DFT results

Pt$_{3}$CoAl$_{4}$ (R3) / r2SCAN / DOS within ~0.2 eV of E$_{F}$: 0.562 states/eV per atom
Ru$_{3}$NiSi$_{4}$ (Pm) / revPBE / DOS within ~0.2 eV of E$_{F}$: 0.471 states/eV per atom
Sb (Pm-3m), at 2 GPa / LAK (remark: doubtful) / DOS within ~0.2 eV of E$_{F}$: 0.460 states/eV per atom
InCuH$_{2}$O$_{2}$ (P-4m2), at 6 GPa / r²SCAN+rVV10 (remark: doubtful) / DOS within ~0.2 eV of E$_{F}$: 0.075 states/eV per atom
In$_{3}$GaSe$_{4}$ (Cmmm), +1.5% uniaxial strain along [001] / r2SCAN / DOS within ~0.2 eV of E$_{F}$: 0.362 states/eV per atom / strain-induced change in total energy: 0.940 meV atom⁻¹ / uniaxial stress (+ tensile, − compressive): 0.696 GPa
Cu$_{5}$S$_{3}$Se$_{2}$ (R3m) / rSCAN / DOS within ~0.2 eV of E$_{F}$: 0.837 states/eV per atom
MnCrAsCl (P3m1), at 4 GPa / PBEsol / DOS within ~0.2 eV of E$_{F}$: 0.514 states/eV per atom / mean magnitude of the group velocity on the Fermi surface: 2.252 10⁵ m/s / spin polarisation in the vicinity of the Fermi level: -47.28 % / max. atomic spin moment m$_{s}$: 3.480 μB
TiAl$_{3}$ (I4/mmm), on the lattice of ZrAl3 / PBEsol / DOS within ~0.2 eV of E$_{F}$: 0.382 states/eV per atom